Computed values

compound; symmetry; theory; result
ScMg2Ag6 intermetallic; C2/c, monoclinic; r²SCAN; volume 18.1 A^3/atom
cobalt palladium selenide CoPd2Se6; C2/m, monoclinic; r2SCAN+rVV10; "EFG tensor eigenvalue Vzz for Co 2.38 ×10²¹ V/m²; electric field gradient asymmetry η at the cobalt nucleus 0.78; Co quadrupolar coupling constant CQ (absolute value) 24.2 MHz; highest pure quadrupole resonance frequency of cobalt 4.84 MHz"
Sc8PdZn2; C2/m; r²SCAN; g(EF) 0.84 per eV per atom
Rb2SrCeO4; P2/m; r²SCAN; bulk elastic modulus 70 GPa
Pd3Zn; Pmmn; r²SCAN; "bare plasma frequency ωpl 3.91 eV; rms band velocity at the Fermi level 3.38 ×10⁵ m/s; electrical resistivity times electron MFP 13.3 ×10⁻¹⁶ Ω m²; min. plasma freq. 2.94 eV; maximum plasma frequency 4.53 eV; best-axis ρλ 9.83 ×10⁻¹⁶ Ω m²"
Cu2Ga3 intermetallic; C2/c, monoclinic; r²SCAN; "Cu 3d projected DOS at the Fermi level (states/eV per Cu atom) 0.11; Ga 4s projected DOS at the Fermi level (states/eV per Ga atom) 0.12; Ga 4p projected DOS at the Fermi level (states/eV per Ga atom) 0.26"
ordered Hf0.5Zr1.5Si; Fmm2, orthorhombic; r²SCAN; g(EF) 0.44 per eV per atom
strontium tin telluride Sr3SnTe4; P4/mmm, tetragonal; r2SCAN+rVV10; CBM effective mass 0.20 m_e